Relaxed structures from a DFT study of interstitial Be at the P core of the 90° Shockley partial in InP (F-43m)

They can include metastable forms and reference structures, such as a clean host or a free molecule. Learned potentials proposed many of the starting structures, and made any amorphous part.

The defect in the dipole's cell (BeIn288P288), relaxed in r2SCAN:
577
Lattice="20.4103 -20.5032 0.021 22.9027 20.5032 -0.0398 0 0 16.707" pbc="T T T"
P 11.416 -10.664 0.017
P 18.66 -10.689 0.006
P 25.874 -10.637 0.003
In 21.072 -9.85 0.005
In 28.273 -9.789 0.007
P 21.092 -7.293 0.011
P 28.305 -7.216 0.013
In 8.947 -6.365 0.013
In 30.717 -6.395 0.022
P 23.563 -3.909 0.016
P 8.847 -3.81 0.013
P 16.462 -3.847 0
P 30.783 -3.839 0
In 18.9 -2.995 0.007
P 19.313 -0.461 -0.003
In 8.18 0.411 0.035
P 36.883 2.938 -0.022
P 22.063 2.987 0.005
P 29.405 2.982 0.017
P 14.997 3.106 -0.011
In 17.373 3.896 0.004
In 24.481 3.869 -0.002
P 17.443 6.437 0.01
P 24.602 6.419 0
P 31.895 6.366 0.027
In 19.833 7.278 0.001
In 27.025 7.273 0.004
In 34.31 7.256 -0.018
P 12.649 9.796 -0.013
P 19.846 9.827 0
P 27.052 9.832 -0.007
In 15.048 10.623 0.03
In 22.241 10.689 -0.013
In 29.474 10.684 0.001
P 22.188 13.245 -0.026
P 29.439 13.247 -0.021
In 17.399 14.022 -0.014
In 24.59 14.105 -0.029
P 3.539 -0.438 0.062
In 31.857 3.78 0.098
P 15.014 13.168 0.075
In 33.196 -3.074 0.235
P 26.416 -0.541 0.204
In 14.527 0.596 0.202
P 33.931 -0.603 0.813
In 12.04 0.601 1.472
P 35.992 -0.63 1.706
P 12.739 -3.72 1.933
P 29.972 -0.403 1.93
In 12.662 -6.299 2.031
Be 26.851 -1.516 2.045
In 40.879 0.45 2.032
P 11.42 3.047 2.02
In 6.754 3.904 2.033
In 9.063 7.295 2.035
P 20.852 16.634 2.044
In 23.235 17.509 2.04
P 22.865 20.057 2.042
P 17.632 -17.506 2.077
In 20.04 -16.646 2.089
P 19.916 -14.091 2.091
P 27.083 -14.05 2.07
In 15.026 -13.272 2.092
In 22.322 -13.239 2.093
P 15.028 -10.691 2.092
P 22.286 -10.678 2.093
P 29.449 -10.661 2.082
In 31.865 -9.889 2.089
In 10.211 -9.764 2.11
In 17.453 -9.833 2.097
In 24.687 -9.819 2.097
P 31.849 -7.351 2.086
P 17.495 -7.266 2.107
P 10.224 -7.177 2.1
P 24.7 -7.247 2.097
In 19.916 -6.418 2.105
In 27.097 -6.417 2.086
P 20.051 -3.856 2.12
P 5.224 -3.814 2.1
P 27.217 -3.702 2.089
In 36.518 -3.136 2.073
In 22.46 -2.973 2.111
In 7.645 -2.91 2.139
In 15.259 -2.932 2.068
In 29.712 -2.941 2.087
P 15.881 -0.446 2.126
P 22.715 -0.419 2.141
In 4.786 0.435 2.128
In 18.247 0.423 2.121
In 25.039 0.574 2.085
P 4.392 2.982 2.068
P 18.499 2.975 2.095
P 25.685 3.029 2.103
In 35.545 3.718 2.06
In 28.188 3.843 2.077
In 13.784 3.943 2.055
In 20.888 3.852 2.1
P 35.506 6.318 2.059
P 21.005 6.406 2.093
P 28.227 6.411 2.098
P 13.84 6.477 2.087
In 30.674 7.235 2.116
In 16.247 7.256 2.098
In 23.405 7.278 2.091
P 16.251 9.8 2.112
P 23.44 9.836 2.081
P 30.703 9.82 2.09
In 18.641 10.656 2.091
In 25.849 10.701 2.081
P 18.594 13.206 2.082
P 25.813 13.262 2.065
In 20.979 14.079 2.067
In 28.229 14.13 2.07
In 34.236 -6.533 2.204
P 33.04 2.881 2.225
P 7.239 -0.371 2.254
P 34.168 -3.997 2.364
In 32.314 0.412 2.54
P 12.308 -0.417 3.861
In 37.103 0.427 3.94
P 26.477 -0.511 4.008
P 39.583 -0.439 4.033
In 28.892 0.46 4.041
In 11.633 -2.882 4.093
In 1.148 0.436 4.148
P 14.917 2.971 4.13
P 36.857 2.969 4.126
P 7.873 3.114 4.144
In 39.292 3.836 4.117
In 10.262 3.949 4.118
P 10.254 6.493 4.124
P 24.446 16.647 4.133
In 19.648 17.523 4.113
P 21.233 -17.517 4.176
In 23.631 -16.657 4.182
P 16.276 -14.106 4.174
P 23.509 -14.101 4.182
In 18.695 -13.253 4.177
In 25.903 -13.244 4.177
P 11.415 -10.68 4.19
P 18.669 -10.692 4.18
P 25.855 -10.687 4.182
In 13.826 -9.772 4.171
In 21.081 -9.845 4.183
In 28.247 -9.847 4.166
P 21.116 -7.285 4.186
P 28.244 -7.287 4.174
P 13.847 -7.188 4.154
In 30.673 -6.574 4.176
In 16.292 -6.373 4.192
In 23.515 -6.433 4.198
In 9.026 -6.235 4.192
P 30.632 -4.051 4.158
P 23.625 -3.872 4.191
P 37.714 -3.908 4.171
P 16.4 -3.809 4.205
P 9.061 -3.629 4.199
In 3.944 -2.988 4.179
In 18.857 -2.975 4.206
P 3.548 -0.445 4.173
In 14.701 0.4 4.207
P 22.065 2.995 4.197
P 29.36 2.977 4.199
In 17.307 3.823 4.178
In 24.479 3.884 4.191
P 17.411 6.379 4.185
P 24.609 6.435 4.185
P 31.878 6.352 4.229
In 19.804 7.244 4.182
In 34.308 7.235 4.153
In 12.654 7.293 4.174
In 27.032 7.297 4.179
P 12.642 9.833 4.176
P 19.833 9.798 4.175
P 27.077 9.863 4.169
In 15.056 10.61 4.204
In 22.228 10.67 4.172
In 29.502 10.736 4.168
P 15.034 13.148 4.243
P 22.182 13.227 4.156
P 29.507 13.317 4.154
In 17.402 14.041 4.172
In 24.581 14.093 4.152
In 26.022 -3.096 4.307
P 19.264 -0.439 4.284
In 21.653 0.464 4.272
In 31.871 3.771 4.309
In 32.936 -3.113 4.44
In 8.358 0.595 4.383
P 32.255 -0.625 5.059
In 10.839 0.597 5.659
P 30.206 -0.614 5.964
P 36.16 -0.502 6.082
In 40.827 0.431 6.129
P 17.605 -17.519 6.249
In 29.621 -3.101 6.249
In 36.517 -3.05 6.239
P 11.427 3.046 6.182
P 25.703 2.969 6.246
In 13.818 3.861 6.233
P 13.832 6.418 6.246
P 35.557 6.403 6.242
In 9.063 7.294 6.222
P 18.602 13.191 6.249
P 25.803 13.245 6.242
In 20.979 14.087 6.239
In 28.217 14.106 6.237
P 20.846 16.647 6.204
In 23.23 17.523 6.215
P 22.858 20.073 6.184
In 20.021 -16.663 6.261
P 19.903 -14.104 6.269
P 27.082 -14.057 6.279
In 22.31 -13.254 6.272
In 15.071 -13.225 6.263
P 15.048 -10.657 6.255
P 22.275 -10.693 6.274
P 29.445 -10.657 6.259
In 31.855 -9.868 6.289
In 10.213 -9.767 6.277
In 17.473 -9.819 6.268
In 24.672 -9.834 6.271
P 17.518 -7.259 6.264
P 24.703 -7.276 6.28
P 31.842 -7.327 6.293
P 10.224 -7.18 6.277
In 27.11 -6.468 6.294
In 34.242 -6.534 6.34
In 19.939 -6.413 6.279
In 12.661 -6.301 6.267
P 20.082 -3.856 6.275
P 27.231 -3.912 6.336
P 5.203 -3.844 6.259
P 12.727 -3.717 6.276
In 22.497 -2.989 6.3
In 7.611 -2.918 6.265
In 15.227 -2.914 6.319
P 22.94 -0.453 6.269
P 6.994 -0.43 6.316
In 4.628 0.429 6.297
In 25.343 0.431 6.258
P 4.383 2.987 6.257
P 18.474 2.974 6.279
In 20.876 3.848 6.284
In 35.644 3.841 6.258
In 6.755 3.894 6.26
In 28.142 3.861 6.265
P 20.996 6.403 6.276
P 28.229 6.419 6.269
In 16.232 7.235 6.273
In 23.4 7.268 6.276
In 30.665 7.268 6.294
P 16.249 9.781 6.285
P 23.435 9.825 6.264
P 30.697 9.841 6.263
In 18.64 10.641 6.262
In 25.845 10.687 6.258
P 34.2 -3.993 6.427
P 15.619 -0.376 6.444
In 18.069 0.436 6.365
P 33.227 2.936 6.403
In 33.872 0.453 6.731
P 10.572 -0.429 8.035
In 37.375 0.399 8.134
In 29.162 0.44 8.235
P 13.889 -7.229 8.331
P 37.714 -3.939 8.309
In 11.261 -2.899 8.265
P 39.761 -0.457 8.26
P 26.659 -0.438 8.263
In 1.113 0.427 8.348
P 36.884 2.932 8.324
P 7.93 2.988 8.326
P 29.4 2.984 8.325
P 14.997 3.112 8.348
In 39.294 3.85 8.311
In 10.286 3.905 8.279
P 10.248 6.454 8.305
In 12.651 7.256 8.332
In 34.31 7.253 8.337
P 12.642 9.798 8.343
P 27.053 9.823 8.35
P 22.187 13.244 8.334
P 29.438 13.245 8.335
In 17.399 14.017 8.33
In 24.588 14.106 8.329
P 24.458 16.661 8.306
In 19.654 17.49 8.298
P 21.218 -17.521 8.352
In 23.614 -16.658 8.361
P 16.281 -14.092 8.355
P 23.51 -14.097 8.36
In 18.7 -13.241 8.359
In 25.893 -13.2 8.353
P 11.416 -10.666 8.371
P 18.673 -10.678 8.36
P 25.873 -10.649 8.359
In 13.84 -9.8 8.351
In 21.087 -9.827 8.364
In 28.278 -9.819 8.358
P 21.134 -7.264 8.368
P 28.312 -7.265 8.375
In 8.946 -6.366 8.368
In 16.327 -6.396 8.359
In 23.542 -6.403 8.374
In 30.714 -6.424 8.382
P 30.79 -3.86 8.373
P 8.846 -3.81 8.369
P 16.477 -3.841 8.358
P 23.699 -3.84 8.372
In 3.965 -2.977 8.355
In 18.919 -2.986 8.375
In 26.106 -2.959 8.398
P 19.378 -0.455 8.364
P 3.537 -0.439 8.416
In 8.182 0.411 8.39
In 21.791 0.434 8.372
P 22.08 2.98 8.361
In 24.506 3.828 8.359
In 31.882 3.79 8.439
In 17.372 3.904 8.37
P 17.439 6.444 8.368
P 24.611 6.389 8.353
P 31.885 6.368 8.377
In 19.83 7.282 8.366
In 27.026 7.261 8.366
P 19.843 9.83 8.359
In 15.047 10.606 8.37
In 22.24 10.687 8.353
In 29.472 10.682 8.358
P 15.019 13.146 8.401
In 33.206 -3.101 8.584
In 14.525 0.603 8.577
P 33.978 -0.636 9.125
In 12.036 0.607 9.833
P 36.021 -0.645 10.046
P 12.744 -3.716 10.286
P 17.625 -17.508 10.43
In 20.034 -16.649 10.442
P 19.913 -14.094 10.444
P 27.081 -14.056 10.425
In 15.032 -13.266 10.446
In 22.319 -13.241 10.447
P 15.036 -10.685 10.445
P 22.288 -10.682 10.447
P 29.446 -10.675 10.442
In 31.855 -9.889 10.45
In 12.665 -6.295 10.384
In 36.546 -3.153 10.413
In 15.266 -2.924 10.42
P 30.083 -0.463 10.397
P 22.985 -0.436 10.449
In 25.444 0.431 10.412
In 40.858 0.446 10.375
P 4.391 2.979 10.423
P 25.731 2.977 10.443
P 11.415 3.053 10.375
In 35.548 3.724 10.409
In 6.752 3.9 10.388
In 13.778 3.95 10.41
P 35.513 6.323 10.411
P 21.011 6.4 10.45
P 28.25 6.385 10.442
P 13.834 6.483 10.442
In 9.062 7.286 10.392
P 23.443 9.814 10.438
P 30.706 9.818 10.444
In 18.633 10.661 10.446
In 25.847 10.695 10.436
P 18.586 13.211 10.435
P 25.811 13.256 10.42
In 20.972 14.083 10.421
In 28.226 14.127 10.426
P 20.843 16.638 10.395
In 23.228 17.51 10.393
P 22.85 20.057 10.39
In 10.214 -9.764 10.466
In 17.462 -9.825 10.451
In 24.686 -9.817 10.451
P 31.841 -7.352 10.458
P 17.515 -7.257 10.459
P 24.729 -7.259 10.454
P 10.227 -7.176 10.454
In 34.245 -6.591 10.535
In 19.94 -6.406 10.458
In 27.128 -6.403 10.454
P 5.221 -3.816 10.455
P 20.102 -3.845 10.467
P 27.266 -3.846 10.462
In 22.529 -2.971 10.462
In 29.676 -3 10.478
In 7.642 -2.911 10.494
P 15.907 -0.44 10.48
In 4.784 0.432 10.483
In 18.284 0.423 10.478
P 18.514 2.978 10.451
In 20.91 3.845 10.46
In 28.19 3.814 10.46
In 23.419 7.248 10.451
In 30.685 7.234 10.482
In 16.241 7.264 10.455
P 16.243 9.806 10.467
P 7.237 -0.372 10.608
P 33.047 2.904 10.561
P 34.221 -4.071 10.659
In 32.468 0.407 10.876
P 12.308 -0.416 12.215
In 37.091 0.416 12.309
In 11.633 -2.882 12.444
P 39.579 -0.44 12.387
P 21.229 -17.518 12.528
In 23.628 -16.658 12.535
P 16.276 -14.109 12.527
P 23.508 -14.102 12.534
In 18.695 -13.252 12.531
In 25.902 -13.244 12.531
P 11.419 -10.681 12.544
P 18.676 -10.689 12.533
P 25.859 -10.69 12.535
In 28.254 -9.852 12.533
In 13.83 -9.769 12.523
In 21.089 -9.835 12.535
P 21.141 -7.274 12.538
P 28.262 -7.31 12.54
P 13.853 -7.184 12.505
In 30.668 -6.529 12.55
In 16.3 -6.367 12.539
In 23.545 -6.403 12.538
In 9.026 -6.236 12.544
P 37.711 -3.908 12.533
P 16.417 -3.803 12.549
P 23.705 -3.846 12.544
In 3.938 -2.989 12.533
In 18.878 -2.967 12.536
In 26.117 -2.978 12.546
P 3.54 -0.446 12.526
In 1.136 0.434 12.498
In 14.703 0.403 12.549
P 14.918 2.975 12.479
P 22.103 2.975 12.543
P 36.846 2.962 12.48
P 7.871 3.112 12.499
In 17.308 3.829 12.524
In 39.282 3.83 12.472
In 10.259 3.951 12.476
P 17.408 6.386 12.538
P 24.63 6.385 12.538
P 10.251 6.494 12.486
In 19.803 7.245 12.532
In 34.31 7.232 12.509
In 12.649 7.297 12.531
In 27.044 7.275 12.526
P 12.638 9.835 12.535
P 19.829 9.8 12.527
P 27.08 9.845 12.517
In 22.226 10.667 12.519
In 29.502 10.73 12.523
P 22.176 13.226 12.507
P 29.507 13.313 12.507
In 17.394 14.042 12.528
In 24.576 14.092 12.504
P 24.439 16.647 12.486
In 19.643 17.524 12.47
P 30.686 -4.013 12.558
P 9.06 -3.63 12.551
P 19.366 -0.44 12.607
P 26.54 -0.444 12.566
In 21.8 0.427 12.555
In 28.982 0.398 12.561
P 29.372 2.954 12.57
In 24.536 3.816 12.554
P 31.887 6.34 12.587
In 15.052 10.611 12.566
P 15.028 13.146 12.606
In 33.047 -3.145 12.715
In 8.358 0.594 12.737
In 31.865 3.751 12.672
P 32.562 -0.692 13.176
In 10.84 0.596 14.014
P 30.517 -0.494 14.375
P 36.231 -0.499 14.493
In 40.819 0.428 14.487
P 11.427 3.045 14.536
P 22.854 20.073 14.54
P 17.6 -17.52 14.604
In 20.017 -16.664 14.613
P 19.904 -14.104 14.622
P 27.082 -14.055 14.634
In 15.067 -13.231 14.615
In 22.312 -13.25 14.622
P 15.046 -10.662 14.607
P 22.282 -10.688 14.626
P 29.446 -10.655 14.63
In 31.855 -9.858 14.647
In 10.216 -9.766 14.629
In 17.47 -9.823 14.617
In 24.681 -9.819 14.616
P 17.513 -7.262 14.613
P 24.724 -7.259 14.627
P 10.226 -7.179 14.629
In 19.933 -6.418 14.616
In 27.126 -6.401 14.617
In 12.663 -6.3 14.617
P 20.069 -3.861 14.616
P 5.202 -3.845 14.61
P 27.283 -3.844 14.63
P 12.731 -3.715 14.625
In 22.481 -2.995 14.603
In 36.523 -3.049 14.613
In 7.61 -2.919 14.617
In 29.672 -2.894 14.602
In 4.625 0.428 14.647
P 4.382 2.987 14.61
P 18.48 2.972 14.617
In 20.885 3.838 14.612
In 35.625 3.827 14.615
In 6.754 3.896 14.615
In 13.818 3.861 14.584
P 13.834 6.417 14.598
P 21.001 6.396 14.617
P 28.236 6.423 14.624
P 35.556 6.394 14.598
In 16.231 7.241 14.629
In 9.062 7.297 14.586
In 23.407 7.26 14.608
P 16.245 9.788 14.65
P 23.437 9.819 14.606
P 30.702 9.839 14.617
In 18.637 10.645 14.616
In 25.846 10.682 14.602
P 18.596 13.195 14.606
P 25.803 13.241 14.59
In 20.974 14.09 14.591
In 28.216 14.105 14.588
P 20.839 16.649 14.564
In 23.224 17.523 14.571
P 31.845 -7.32 14.654
In 34.245 -6.524 14.712
In 15.232 -2.913 14.659
P 22.941 -0.462 14.66
P 6.992 -0.43 14.668
In 18.091 0.431 14.661
In 25.351 0.423 14.653
P 25.735 2.961 14.669
In 28.189 3.861 14.66
In 30.673 7.263 14.651
P 34.207 -3.991 14.796
P 15.636 -0.376 14.774
P 33.215 2.912 14.767
In 33.899 0.423 15.027
In 28.986 0.406 16.324
P 10.569 -0.432 16.387
In 37.4 0.412 16.535
In 25.925 -3.067 16.594
In 11.262 -2.901 16.616
P 39.779 -0.456 16.636
In 10.289 3.903 16.635
P 21.22 -17.519 16.704
In 23.615 -16.654 16.713
P 16.277 -14.095 16.709
P 23.513 -14.092 16.712
In 18.696 -13.249 16.712
In 25.895 -13.192 16.705
In 13.839 -9.801 16.703
P 13.884 -7.231 16.682
In 23.492 -6.46 16.703
In 16.32 -6.401 16.707
P 37.707 -3.937 16.689
In 3.967 -2.976 16.707
In 1.115 0.429 16.699
In 21.695 0.451 16.682
P 7.931 2.989 16.679
In 39.292 3.85 16.667
P 10.252 6.453 16.662
In 12.656 7.254 16.685
P 24.46 16.661 16.657
In 19.65 17.49 16.665
